1. low-density non-crystalline InGaZnO4 (mass density 5.24 g/cm³), H atom (neighbours Ga at 1.57 Å (which has 3 O); nearest O at 2.75 and 2.81 Å) at an O vacancy holding one H (charge 0; as H on metal; the missing O was bonded to 2 Ga and 2 Zn; nearest metals Ga at 1.7 Å, Zn at 2.5 Å, Ga at 2.9 Å, In at 3.3 Å and Zn at 3.5 Å): LAK on r²SCAN geometries (remark: not checked against measurements; a learned potential made the glass; this form is never the stable one in HSE06) Fermi contact term of the ¹H hyperfine interaction 18.3 MHz, weakest principal hyperfine coupling to the hydrogen-1 nucleus 15.6 MHz, principal ¹H hyperfine coupling constant of intermediate magnitude 15.9 MHz, principal ¹H hyperfine coupling constant of greatest magnitude 23.4 MHz